C (R3̄m, #166), substitutional Sb, doped at 1 in 32, biaxially strained by +0.5% in the (111) plane / GGA-PBE (remark: doubtful: it includes the strain energy of another functional's geometry) / substitution energy: 15.59 eV
Na₂Sr₆BiSbO₁₂ (R3̄, #148) / SevenNet-0+D3(BJ) (machine-learned potential) / formation energy: -2.39 eV/atom
TaWGeSi3 (Amm2), (010) surface, 6.9 Å film / SevenNet-l3i5 (machine-learned potential) / surface energy: 1.39 J/m2
2H-WTe₂, two-dimensional (2D) nanosheet, layer count 1 / HSE06@PBE / ionization energy: 4.83 eV
Pt2Si3 (P63/mmc), (0001) surface, 12.0 Å film / GGA-PBE / density of states within about 0.2 eV of the Fermi level: 0.301 states/eV per atom
molybdenum tin sulfide MoSn₂S₆ (C2/m, #12), two-dimensional (2D) nanosheet, layer count 1 / vdW-DF / density of states within about 0.2 eV of the Fermi level: 0.452 states/eV per atom / spin polarisation near the Fermi level: 46.95 % / largest spin moment on one atom: 0.765 μB
Sc2InAl3Mg3O12 (Cm) / r2SCAN meta-GGA / energy of mixing from InAlMgO4 and ScAlMgO4 in the R3m structure: 10.04 meV/atom
gallium aluminum oxide GaAlO₃ (R3c, #161), (112̄0) slab, film thickness 9.8 Å / HSE06@PBE / ionization energy: 8.40 eV